PdPo₃Te₂ in P3̄m1, No. 164; r2SCAN; solar absorptivity of a planar surface 19 %; −Re(ε)/Im(ε) at a wavelength of 532 nm 1.50; reflectance at 532 nm 78 %; T_vis (daylight, 10 nm thick film) 22 %
Lu₃B₂N₄ in Immm, No. 71; r2SCAN; solar absorptivity of a planar surface 68 %; −Re(ε)/Im(ε) at a wavelength of 633 nm 0.00; reflectance at 633 nm 15 %; T_vis (daylight, 10 nm thick film) 79 %
CaNiGe in P4/nmm, No. 129; r2SCAN; solar absorptivity of a planar surface 48 %; −Re(ε)/Im(ε) at a wavelength of 633 nm 0.00; reflectance at 633 nm 46 %; T_vis (daylight, 10 nm thick film) 35 %; reflectivity difference ΔR between polarisations at λ = 633 nm 5 points; mean imaginary relative permittivity ε″ due to interband transitions in the 800–2500 nm range 16.6
MgCdIn in P4mm; r2SCAN; solar absorptivity of a planar surface 11 %; −Re(ε)/Im(ε) at a wavelength of 250 nm 5.28; reflectance at 250 nm 87 %; T_vis (daylight, 10 nm thick film) 17 %; reflectivity difference ΔR between polarisations at λ = 250 nm 0 points
UBe₁₆C₉ in R3̄m, No. 166, wavelength: 633, thickness: 10; r2SCAN; solar absorptivity of a planar surface 68 %; T_vis (daylight, 10 nm thick film) 57 %; bandwidth of hyperbolic dispersion 0.00 eV; reflectivity difference ΔR between polarisations at λ = 633 nm 3 points
CaPdIn₂ in Cmcm, No. 63; r2SCAN; solar absorptivity of a planar surface 39 %; −Re(ε)/Im(ε) at a wavelength of 633 nm 0.23; reflectance at 633 nm 54 %; T_vis (daylight, 10 nm thick film) 28 %; reflectivity difference ΔR between polarisations at λ = 633 nm 10 points
Pd2AuTe3Se3 in R3; r2SCAN+rVV10; solar absorptivity of a planar surface 23 %; −Re(ε)/Im(ε) at a wavelength of 633 nm 1.23; reflectance at 633 nm 80 %; T_vis (daylight, 10 nm thick film) 20 %; reflectivity difference ΔR between polarisations at λ = 633 nm 4 points; mean imaginary relative permittivity ε″ due to interband transitions in the 800–2500 nm range 59.5
TaMoPt₄ in Pmmm, No. 47; r2SCAN; solar absorptivity of a planar surface 38 %; −Re(ε)/Im(ε) at a wavelength of 633 nm 0.00; reflectance at 633 nm 58 %; T_vis (daylight, 10 nm thick film) 14 %